Calculated properties

Within HSE06 on r2SCAN geometries, an O atom (bonded to 1 In and 2 Ga; 3.61 Å from the defect) at interstitial H (charge -1; as a hydroxyl; nearest metals Ga at 2.4 Å, Zn at 2.6 Å, In at 2.8 Å, Ga at 3.0 Å and Ga at 3.1 Å) in amorphous 2:3:1 indium-gallium-zinc oxide (remark: such values missed their lab check; a learned potential made the glass; metals trap two of the electrons, and in HSE06 such forms are almost never as stable as charge +1; includes a lasting rearrangement of the glass) is found to have an electric quadrupole coupling constant C_Q of the O-17 nucleus of 4.62 MHz.
Within RPBE//rev-vdW-DF2, Al(C₂H₅)₃* → Al(C₂H₅)₂* + C₂H₅* on the (110) face of NiAl, Al/Ni-terminated, with 3.2 C₂H₅ nm⁻² preadsorbed (slab area 0.94 × 10⁻¹⁴ cm² per cell) (remark: the saddle has no imaginary mode on a rigid slab; any barrier to entering the layer is left out) is found to have a saddle-point energy with respect to the gaseous reactant of 1.42 eV.
Within DD-PBE0 on HSE06 geometries, a nearest-neighbor Nᵢ–Mn_Ga pair in wurtzite GaN (P6₃mc) (charge +1, spin 2, about Cs symmetry, nucleus: Ga with 4 N at 1.94 to 1.96 Å, 3.17 Å from the atom with the most spin, mean of 2 alike) (remark: a state with opposed spins is lower; not HSE06's ground state; the isotropic part lacks core polarization) is found to have an isotropic hf interaction constant a of ⁶⁹Ga of 14.6 MHz and an axial hyperfine coupling constant b of ⁶⁹Ga (with A∥ = a + 2b) of 1.18 MHz.
Within HSE06-D3(BJ)//r2SCAN+rVV10, the ligand transfer O* + Htfac → O-H* + tfac* (tfac = trifluoroacetylacetonate), which hands tfac to a top Hf atom (originally bonded to 6 O) on bare monoclinic HfO2(-111) (1.31 nm² cell) (remark: not checked against measurements) is found to have an E_ads of the reactant prior to reaction (more negative = stronger binding) of -1.45 eV, a reaction energy from the separated reactants to the product of -2.59 eV and a reaction energy from the separated reactants to the product, in the surface's lowest form found of -2.91 eV.
Within PBEsol (partly with r2SCAN force constants) + T-matrix and Boltzmann transport, Mn_Zn in wurtzite ZnO (P6₃mc) (neutral defect with 5 unpaired electrons, concentration 1 × 10²⁰ cm⁻³, T = 300 K, RTA) (remark: the same calculation in r2SCAN missed its lab check; leaves out scattering by the defect's spin or reorientation) is found to have an upper cutoff frequency for 50% of the cumulative phonon thermal conductivity of 2.0 THz and a Λ_ph at 50% cumulative κ_ph of 130 nm.
An N atom (bonded to 2 C and Si, and to Mg of the surface) of intact adsorbed SiH3(NMe2) on bare MgO(100) (coverage 0.71 per nm²) was studied in r2SCAN on r2SCAN+rVV10 geometries, where its initial-state Bader charge of N (no core hole) equals -1.53 e, its Bader charge of N with the core hole (hole charge included) equals -1.33 e and its ΔN_Bader of the adsorbate (core-hole state minus ground state, overestimates charge transfer) equals 0.15.
The reaction O-ZnCl* + H2O → O-Zn(OH)* + HCl (co-reactant's ligand exchange; following O-H* + ZnCl2 → O-ZnCl* + HCl; the grafted Zn is bonded to one O and one OH of the surface) on amorphous InGaZnO₄ with a surface OH density of 6.9 nm⁻² (simulation box cross-sectional area: 1.16 nm2) was studied in r2SCAN+rVV10 (remark: not checked against measurements; one patch of a glass that a learned potential made), where its E(pre-reaction complex) − E(surface) − E(gas-phase reactant) equals -1.15 eV, its E(separated products) − E(separated reactants) equals 1.33 eV and its net energy change from isolated reactants to isolated products at the most favorable site examined equals 0.83 eV.
Within PBEsol on HSE06 geometries, a nearest-neighbor Ti_Hf–Al_Hf pair in ZrHfO₄ (Pc) (polar orthorhombic phase, Hf and Zr in alternate (001) planes, charge 0, spin 1/2, about C1 symmetry, nucleus: Zr with 7 O at 2.01 to 2.28 Å, 2.25 Å from the atom with the most spin) (remark: a lower, rearranged state exists; the isotropic part lacks core polarization) is found to have a ⁹¹Zr dipolar hyperfine term T (A∥ = a_iso + 2T) of -0.53 MHz.
Cl substituting for Si at the coincidence interface of B20 CoSi(001) with two sheets of graphene (one solute atom in 0.77 nm², cells matched 4:15 at the surfaces, in-plane twist 15°, graphene strains 0.8% and -3%) was studied in RPBE+D4 (remark: not checked against measurements; an idealized interface, with no sites tried inside the graphene; the interface was relaxed in a higher electronic state; the solute relaxes over 1 Å off that site), where its energy change on moving the solute from a substitutional site in bulk CoSi to the most stable segregation site equals -4.35 eV.
the product complex of the gas-phase ligand exchange Rh(CH2CHCH2)3 + TiCl4 → Rh(CH2CHCH2)2Cl + Ti(CH2CHCH2)Cl3 (singlet) was studied in ωB97X-D3(BJ), where its Ti-C bond distance (bond that forms during the reaction) equals 2.10 Å and its Ti-C Mayer bond order (bond formed by the reaction) equals 1.67.
Si₂Cl₆ on a C54 TiSi₂(131) surface terminated by both Si and Ti atoms (indexed with a < b < c) was studied in detailed balance with unit sticking on r2SCAN+rVV10//rev-vdW-DF2 (remark: the same calculation in rev-vdW-DF2 missed its lab check on binding energies), where its log10 of the rate constant for desorption in s⁻¹ at 200 °C equals 4.9, its log10 of the rate constant for desorption in s⁻¹ at 300 °C equals 6.9 and its log10 of the rate constant for desorption in s⁻¹ at 400 °C equals 8.3.
Fe_4/CH₃–Si(111) (one CH₃ on each top-layer Si atom) (non-reacted adsorption configuration) was studied in r2SCAN+rVV10 (remark: this method missed its lab check; may include a change of the surface itself; an atom lies within the surface; the lowest form lies wholly beneath the top layer; the two forms lie at unlike depths, so it's no preference of shape; the flat form isn't level), where its energy of the heaped or upright form relative to the flat-lying form equals 2.97 eV.
Within LAK on r2SCAN geometries, an In atom (bonded to 6 O; 2.87 Å from the defect) at interstitial H (charge -1; as a hydroxyl; nearest metals Zn at 2.4 Å, Zn at 2.7 Å, Zn at 2.7 Å, In at 2.8 Å and In at 2.9 Å) in amorphous indium zinc oxide with an atomic In:Zn ratio of 2:1 (remark: such values missed their lab check, which had only other elements; a learned potential made the glass; it may ionize in a larger cell; metals trap two of the electrons, and in HSE06 such forms are almost never as stable as charge +1; includes a lasting rearrangement of the glass) is found to have a nuclear quadrupole interaction constant C_Q(¹¹⁵In) of 99 MHz.
Liᵢ in zincblende GaAs (charge +1, Td symmetry, atom: the defect's Li, with 4 As and 6 Ga as neighbours) was studied in DFT (r2SCAN), where its highest local vibrational mode (LVM) frequency with only this atom allowed to move equals 361 cm⁻¹, its single-atom vibrational frequency along the axis of intermediate stiffness with all other atoms frozen equals 359 cm⁻¹ and its Einstein-oscillator wavenumber ν̃_E for one atom vibrating along its axis of smallest force constant in an otherwise rigid lattice equals 357 cm⁻¹.
the reactant complex of the gas-phase oxidative addition Ir(Me-amd)(CO) + SiH₂Cl₂ → IrH(Me-amd)(SiHCl₂)(CO) (singlet; Me-amd: N,N'-dimethylacetamidinate) was studied in ωB97X-D3(BJ), where its relative entropy at 298 K and 1 bar (vs. separated reactants) equals -182.2 J/(mol K) and its net Hirshfeld charge on the first reactant moiety equals 0.10 e.
Within hybrid DFT (HSE06), interstitial S diffusion in θ-Al₂O₃ (path: the lowest for long-range travel along one line, charge 0) (remark: not checked against measurements) is found to have a lowest eigenvalue of the saddle-point elastic dipole tensor relative to the orientation-averaged ground state (positive for lattice expansion) of -1.3 eV, a middle principal value of the elastic dipole difference between the transition state and the orientational average of the ground state, positive for expansion of -0.9 eV and a ΔP_max, largest principal elastic dipole of the transition state after subtracting the orientation-averaged ground-state dipole (positive for dilatation of the crystal) of 13.2 eV.
Within optB88-vdW//rev-vdW-DF2, the reaction CH3OH* → CH2OH* + H* on Mo(110) precovered with 5.3 Cl per nm² (1.12 nm² cell) (remark: not checked against measurements; the layer rearranges into a higher form than its reference, and a lower one may exist) is found to have a surface reaction energy ΔE, each adsorbate in its own cell of 0.12 eV.
Within harmonic transition-state theory on r2SCAN+rVV10//rev-vdW-DF2, the reaction H2O* → OH* + H* on Ir(211) precovered with 1.6 acac per nm² (1.82 nm² cell, acac: acetylacetonate) (remark: the same calculation in rev-vdW-DF2 missed its lab check on clean surfaces' barriers; the layer rearranges into a lower form than its reference; the layer has a lower arrangement that the search missed; counts from the reactant's rearranged layer; the top may be too high, as its layer is in a higher form than the reactant's; the search may have missed a lower arrangement of the layer) is found to have a log10(k_f/s⁻¹) at 200 °C of 6.4, a log10(k_f/s⁻¹) at 300 °C of 7.6 and a log10(k_f/s⁻¹) at 400 °C of 8.4.
Within RPBE, a C dangling bond (backed by three Si) near the interface of SiO2 on the polar faces of 4H-SiC (0.8 Å into the 4H-SiC from interface 2, the C face, (000-1), of 4H-SiC against SiO2, total charge 0, reaction: C-H + HCl → C-Cl + H2) (remark: one path at one site in one model; an end point may not be fully relaxed; the reactants have a lower arrangement; not checked against measurements) is found to have an IS energy vs. isolated neutral passivated site + HCl(g) of 1.43 eV.
Within r2SCAN on r2SCAN+rVV10 geometries, a C atom (bonded to H, 2 C and Ga; one of 3 alike) of intact adsorbed Ga(iPr)3 on α-cristobalite SiO₂ (101) with silanol number α_OH = 4.9 nm⁻² (single silanols) (θ = 0.61 nm⁻²) is found to have an initial-state Bader charge of C (no core hole) of -0.28 e, a Bader charge of C with the core hole (hole charge included) of -1.09 e, a ΔN_Bader of the adsorbate (core-hole state minus ground state, overestimates charge transfer) of 0.06 and a difference between the highest and lowest initial-state C 1s shifts of like atoms of 0.35 eV.
the reaction AlCl3* → AlCl2* + Cl* on Al-terminated θ-CuAl2(001) precovered with 1.1 iPr-amd per nm² (1.83 nm² cell, iPr-amd: N,N'-diisopropylacetamidinate) was studied in optB88-vdW//rev-vdW-DF2 (remark: the same calculation in rev-vdW-DF2 missed its lab check on clean surfaces' barriers; the clean surface's cell may differ in width), where its TS energy shift, covered minus clean surface, gas-referenced equals -0.26 eV.
the gas-phase protolysis SiH3N(CH3)2 + CH3CH2OH → SiH2(N(CH3)2)(OCH2CH3) + H2 was studied in ωB97M-V//ωB97X-D3(BJ) (remark: this method missed its lab check on activation energies), where its ΔH‡ (298 K, singlet path, vs. separated reactants) equals 107.1 kJ/mol.
Within ωB97M-V//r2SCAN+rVV10, SiH₂Cl₂ adsorption complex on hydroxylated m-ZrO₂(1̄11) (2.3 terminal OH/nm², 2.3 bridging OH/nm², 2.3 H₂O/nm²) (coverage 0.75 per nm², reacted: split into SiH2 (on O) and 2 × Cl (on Zr), 2 Si-Cl bonds opened) (remark: not checked against measurements; other products may be lower) is found to have an energy of reactive adsorption from the gas phase, negative for exothermic adsorption of -2.06 eV.
Within hybrid DFT (HSE06), Asᵢ in Zn₇MgSe₈ (F4̄3m) (ordered phase of the alloy) (remark: a lower state may be missing; the guest may have taken a host atom's site; a further charge may be stable; this method missed its lab check) is found to have a highest stable defect charge state of 3 e.
Within transition-state theory with Eckart tunneling on PW6B95-D3(BJ)//ωB97X-D3(BJ), the gas-phase reaction MoH2Cp2 + Si(OOH)(OSiH3)3 → MoH(OOSi(OSiH3)3)Cp2 + H2 (second reactant: a molecular model of a hydroperoxide; surface modeled: silica) (remark: not checked against measurements; another of the model's groups binds in the highest saddle, which may lie too low) is found to have a log₁₀ of the rate coefficient in cm³ molecule⁻¹ s⁻¹ at 100 °C in the high-pressure limit of -32.8, a log₁₀ of the rate coefficient in cm³ molecule⁻¹ s⁻¹ at 200 °C in the high-pressure limit of -29.4, a log₁₀ of the rate coefficient in cm³ molecule⁻¹ s⁻¹ at 300 °C in the high-pressure limit of -27.1 and a log₁₀ of the rate coefficient in cm³ molecule⁻¹ s⁻¹ at 400 °C in the high-pressure limit of -25.4.
Within r2SCAN+rVV10//rev-vdW-DF2, AlH₃I on η2-CuAl(001) with mixed Al/Cu termination (cell axes ordered b < c < a) (remark: the same calculation in rev-vdW-DF2 missed its lab check) is found to have an energy of formation from Al(s), HI(g) and H₂(g) of -2.99 eV.
gaseous Ta(NtBu)H2 (name: (tert-butylimido)dihydridotantalum) was studied in binary-encounter-Bethe (BEB) theory on G0W0 levels//ωB97X-D3(BJ) (remark: not checked against measurements), where its total cross section for ionization by electron impact at 8 eV equals 0.0866 Å², its total cross section for ionization by electron impact at 10 eV equals 0.486 Å², its total cross section for ionization by electron impact at 12 eV equals 1.52 Å², its total cross section for ionization by electron impact at 15 eV equals 4.20 Å², its total cross section for ionization by electron impact at 20 eV equals 9.11 Å² and its total cross section for ionization by electron impact at 30 eV equals 15.5 Å².
Within r2SCAN+rVV10, the reaction Ca* + 2 F* + 2 PMe3(g) → Ca vacancy + CaF2(PMe3)2(g) at a top Ca atom (originally bonded to 7 F) on CaF₂ (111) (periodic surface cell, 1.52 nm² in area) (remark: not checked against measurements) is found to have an overall reaction energy per removed atom of 4.88 eV.
Within binary-encounter-Bethe (BEB) theory on G0W0 levels//ωB97X-D3(BJ), gaseous Ta(NtBu)Br3 (name: tribromo(tert-butylimido)tantalum) (remark: not checked against measurements) is found to have a total cross section for ionization by electron impact at 10 eV of 0.0686 Å², a total cross section for ionization by electron impact at 12 eV of 1.12 Å², a total cross section for ionization by electron impact at 15 eV of 5.46 Å², a total cross section for ionization by electron impact at 20 eV of 13.0 Å², a total cross section for ionization by electron impact at 30 eV of 22.8 Å² and a total cross section for ionization by electron impact at 50 eV of 29.8 Å².
An ordered monolayer of the amine C6H7N (R-NH2 → RNH2*, R = phenyl) on pristine (111) facet of Au (areal density 4.58 nm⁻², 2-molecule supercell) was studied in BEEF-vdW on rev-vdW-DF2 geometries (remark: not checked against measurements; without the herringbone reconstruction), where its WF of the uncoated surface equals 5.38 eV.
Within RPBE//rev-vdW-DF2, the reaction CH3C(CH)C(CH)CH3* → CH3C(C)C(CH)CH3* + H* on Al/Ru-terminated RuAl(110) is found to have an activation barrier relative to the adsorbed reactant of 0.13 eV.
Within PBE0-D3(BJ) on r2SCAN+rVV10 geometries, the reaction Hf-O + HBr → Hf-Br + H-O of one molecule with one Hf-O bond in amorphous-phase HfSiO₄ (bond selected as typical, Hf–O distance 2.02 Å, first shell of 6 O for the attacked Hf and 3 Hf for the leaving O, Hf–O–Hf angles involving the bond 113°, 147°) (remark: a learned potential made the glass; the molecule splits at another bond first; the attacked bond doesn't fully break) is found to have a calculated HOMO–LUMO gap of the product cell at Γ of 6.17 eV.